Simulation summary

Formula	Space group	Case	Functional	Remark	Result
CoNi₃Al₃	Imm2, orthorhombic	(100) facet, 5.3 Å thick film	GGA-PBEsol	-	magnetic moment 0.18 μ_B/atom
Cu₂Ru₃O₈	C2/m, monoclinic	(100) facet, 4.7 Å thick film	r²SCAN	doubtful	γ_surf 0.45 J m⁻²
La5CoAu2	Pbam	(100) surface, 9.0 Å film	vdW-DF-cx	doubtful: it includes the strain energy of another functional's geometry	γ_surf 1.06 J m⁻²
TaMo₃Ge₄Si₄	Pm, monoclinic	-	vdW-DF-cx	-	electronic density of states near the Fermi level (within about 0.4 eV) 0.222 states/eV per atom
Ba4Bi2O	I4mm	(100) surface, 10.4 Å film	PBEsol+D3(BJ)	doubtful: it includes the strain energy of another functional's geometry	γ_surf 0.84 J m⁻²
ordered Cd₀.₆Zn₀.₄Se₀.₂Te₀.₈	R3m, rhombohedral	(112̄0) facet, 4.4 Å thick film	r²SCAN	-	γ_surf 0.23 J m⁻²
RbMo₃Se₃	P6₃/m, hexagonal	(0001) facet, 8.9 Å thick film	LDA	-	electron affinity 4.41 eV
V2Se5	Pmmn	-	rev-vdW-DF2	-	formation energy per atom -0.32 eV per atom
PdAg3	Pmmn	(100) surface, 9.3 Å film	BLYP	-	γ_surf 0.63 J m⁻²
Co₃Pt₅	P4/mmm, tetragonal	(110) facet, 9.5 Å thick film	HSEsol	-	calculated band gap 0.00 eV
V₅Au	Cmmm, orthorhombic	-	WC	-	electronic density of states near the Fermi level (within about 0.2 eV) 0.954 states/eV per atom
PbFCl-type HoSF	-	(100) facet, 5.6 Å thick film	GGA-PBEsol	-	magnetic moment 1.32 μ_B/atom